DFT results

## hexagonal Ca3OSn (P6_3/mmc)
DD-r²SCANH with spin-orbit coupling results
computed band gap: 1.04 eV

## Ba2PdThO6 (Fm-3m)
HSE06 hybrid DFT results
computed band gap: 3.66 eV

## Ti2NbO2N3 (Cmcm)
DD-r²SCANH with spin-orbit coupling results
computed band gap: 2.04 eV

## hydrophilite (calcium chloride)
HSE06 hybrid DFT results
computed band gap: 6.89 eV
measured: band gap 10.5 eV (single crystal, XPS and quantum yield)